Relaxed structures from a DFT study of the reaction TiBr4* + H* → TiBr3* + HBr* on Al-terminated Al3Ti(110) precovered with 17.1 H per nm²

They can include metastable forms and reference structures, such as a clean host or a free molecule. Learned potentials proposed many of the starting structures, and made any amorphous part.

A slab (Al66H24Ti18), relaxed in rev-vdW-DF2 with the first 48 atoms held:
108
Lattice="10.842 0 0 -2.7105 12.9145 0 0 0 25" pbc="T T F"
Al 1.355 2.152 6
Al 4.066 2.152 6
Al 6.776 2.152 6
Al 9.487 2.152 6
Al -1.355 6.457 6
Al 1.355 6.457 6
Al 4.066 6.457 6
Al 6.776 6.457 6
Al -1.355 10.762 6
Al 1.355 10.762 6
Al 4.066 10.762 6
Al 6.776 10.762 6
Al 0 0 7.355
Ti 2.711 0 7.355
Al 5.421 0 7.355
Ti 8.132 0 7.355
Ti 0 4.305 7.355
Al 2.71 4.305 7.355
Ti 5.421 4.305 7.355
Al 8.132 4.305 7.355
Al 0 8.61 7.355
Ti 2.711 8.61 7.355
Al 5.421 8.61 7.355
Ti 8.131 8.61 7.355
Al 1.355 2.152 8.71
Al 4.066 2.152 8.71
Al 6.776 2.152 8.71
Al 9.487 2.152 8.71
Al -1.355 6.457 8.71
Al 1.355 6.457 8.71
Al 4.066 6.457 8.71
Al 6.776 6.457 8.71
Al -1.355 10.762 8.71
Al 1.355 10.762 8.71
Al 4.066 10.762 8.71
Al 6.776 10.762 8.71
Ti 0 0 10.066
Al 2.711 0 10.066
Ti 5.421 0 10.066
Al 8.132 0 10.066
Al 0 4.305 10.066
Ti 2.71 4.305 10.066
Al 5.421 4.305 10.066
Ti 8.132 4.305 10.066
Ti 0 8.61 10.066
Al 2.711 8.61 10.066
Ti 5.421 8.61 10.066
Al 8.131 8.61 10.066
Al 4.052 6.427 11.325
Al 9.506 2.134 11.377
Al 1.372 2.162 11.382
Al 4.081 2.169 11.38
Al 6.792 2.152 11.397
Al 1.297 6.427 11.417
Al 9.473 6.395 11.436
Al 6.821 6.464 11.38
Al -1.323 10.763 11.415
Al 1.375 10.771 11.429
Al 4.067 10.798 11.452
Al 6.835 10.832 11.526
Al 8.193 4.146 12.748
Al 0.04 8.634 12.674
Ti 2.775 0.032 12.761
Ti 8.124 0.016 12.827
Al 2.69 4.205 12.751
Ti 0.017 4.297 12.82
Ti 8.16 8.578 12.813
Al 5.44 8.919 12.824
Al 2.777 12.869 12.756
Al 0.026 0.103 12.897
Ti 5.449 4.335 12.94
H 2.952 6.681 12.938
Ti 2.712 8.488 12.884
H 5.42 6.151 13.106
H 4.173 0.417 13.92
H -1.292 8.025 13.915
H 4.213 7.972 13.98
H 6.811 8.212 14.023
Al -1.299 10.802 14.043
Al 6.8 2.019 14.082
Al 9.502 2.134 14.052
Al 1.366 2.158 14.054
Al 4.041 2.241 14.087
H 6.87 4.65 14.128
Al -1.218 6.206 14.234
Al 1.4 6.293 14.231
Al 1.297 10.706 14.157
Al 6.98 6.463 14.272
H 2.865 9.687 14.262
H 5.275 9.865 14.299
H 1.956 7.944 14.442
H 8.304 9.515 14.391
Al 6.824 10.761 14.445
H -0.128 12.164 14.375
Al 4.2 6.212 14.476
H 5.631 12.128 14.467
H 4.782 4.567 14.64
H 0.009 4.77 14.558
Al 3.975 11.149 14.623
H 8.295 11.806 14.617
H -0.111 10.104 15.117
H 0.063 6.863 15.278
H 2.157 11.505 15.307
H 2.802 5.968 15.431
H 8.314 6.042 15.406
H 5.653 6.719 15.415
H 6.809 10.53 16.025
H 4.231 10.923 16.177
